Simulation summary

Q: What does r2SCAN give for RbTlGe2F6 in C2/c?
A: The computed E_gap is 3.71 eV.

Q: What does r2SCAN give for Sr6PtAu5 in Cmmm?
A: The total DOS at the Fermi energy calculated with SOC is 0.61 per eV per atom.

Q: What does r2SCAN give for LaPt2P2 in I4/mmm?
A: The bare Drude plasma energy is 3.04 eV, the minimum Drude plasma frequency over polarization directions is 2.23 eV, the lowest plasmon energy is 16.66 eV, the solar absorptance of an opaque sample is 51 %, the luminous transmittance T_lum for a 10 nm thin film is 27 % and the bandwidth of hyperbolic dispersion is 0.00 eV.

Task: estimate the r2SCAN result for Pd3Ag2Ga8 in P2/m.
Answer: plasma frequency ωp 5.14 eV, Fermi-surface rms average of vF 7.61 ×10⁵ m/s, λ × ρ0 15.1 ×10⁻¹⁶ Ω m², minimum plasma energy ħω_p 4.47 eV, largest principal value of ωp 5.88 eV and electrical resistivity times electron mean free path (ρ·λ) for transport along the best axis 12.1 ×10⁻¹⁶ Ω m²